DFT results

- a-GaZnO (Ga:Zn = 5:1), O atom (bonded to 2 Ga and 1 Zn at 1.85 to 2.06 Å), quenched structure 5, no defects: r2SCAN with semicore states (remark: such values missed their lab check; a learned potential made the glass) oxygen-17 quadrupolar coupling C_Q 5.98 MHz
- a-GaZnO (Ga:Zn = 1:1), O atom (bonded to 4 Zn; 2.58 Å from the defect) at interstitial H (charge +1; as a hydroxyl; nearest metals Zn at 2.2 Å, Ga at 2.3 Å, Zn at 2.4 Å, Zn at 2.6 Å and Ga at 2.6 Å): r2SCAN meta-GGA (remark: such values missed their lab check; a learned potential made the glass; the sign means little, as η is near 1) oxygen-17 quadrupolar coupling C_Q 2.06 MHz, η$_Q$ 0.97
- a-InZnO (In:Zn = 2:1), O atom (bonded to 3 In and 1 Zn at 2.07 to 2.15 Å), quenched structure 4, no defects: LAK on r2SCAN geometries (remark: such values missed their lab check; a learned potential made the glass; the sign means little, as η is near 1) oxygen-17 quadrupolar coupling C_Q 0.53 MHz
- amorphous oxide with a metal composition of In:Ga:Zn = 1:3:2, O atom (bonded to 2 Ga and 1 Zn at 1.84 to 1.98 Å), quenched structure 6, no defects: LAK on r2SCAN geometries (remark: such values missed their lab check; a learned potential made the glass) oxygen-17 quadrupolar coupling C_Q 4.25 MHz
- amorphous In-Ga oxide (In:Ga = 2:1), O atom (bonded to 2 In and 2 Ga at 1.88 to 2.21 Å), defect-free, quenched sample 3: LAK on r2SCAN geometries (remark: such values missed their lab check; a learned potential made the glass) oxygen-17 quadrupolar coupling C_Q -2.40 MHz
- amorphous Ga-Zn oxide (Ga:Zn = 1:2), O atom (bonded to 1 Ga and 3 Zn; 2.98 Å from the defect) at an O vacancy (charge 0; the missing O was bonded to 1 Ga and 3 Zn; nearest metals Zn at 1.7 Å, Zn at 1.8 Å, Zn at 1.9 Å, Ga at 3.0 Å and Zn at 3.2 Å): r2SCAN meta-GGA (remark: such values missed their lab check; a learned potential made the glass; includes a lasting rearrangement of the glass) oxygen-17 quadrupolar coupling C_Q -3.53 MHz, η$_Q$ 0.81
- amorphous-phase In$_2$O$_3$, O atom (bonded to 4 In; 3.50 Å from the defect) at an O vacancy with one H 3.8 Å away (charge -1; as H on metal; the missing O was bonded to 3 In; the metals nearest to the vacant site are In at 1.8 Å, In at 1.9 Å, In at 2.2 Å, In at 3.5 Å and In at 3.5 Å): LAK on r2SCAN geometries (remark: such values missed their lab check; a learned potential made the glass; it may ionize in a larger cell; metals trap two of the electrons, and in HSE06 such forms are almost never as stable as charge +1) oxygen-17 quadrupolar coupling C_Q -1.91 MHz
- amorphous In-Ga-Zn oxide (In:Ga:Zn = 3:2:1), O atom (bonded to 2 In and 1 Zn at 1.96 to 2.12 Å), defect-free, quenched sample 3: LAK on r2SCAN geometries (remark: such values missed their lab check; a learned potential made the glass) oxygen-17 quadrupolar coupling C_Q 4.89 MHz